{"compound": "interstitial H in amorphous InGaZnO4 (cooling rate of 270 × 10¹² K/s)", "system": "model 8 (168 atoms/cell)", "method": "HISS", "remark": "a learned potential made the glass; the activation energy is too high, to judge by measurements; the highest saddle's energy is only estimated", "long-range migration barrier from the deepest site (charge +1) [eV]": 1.35}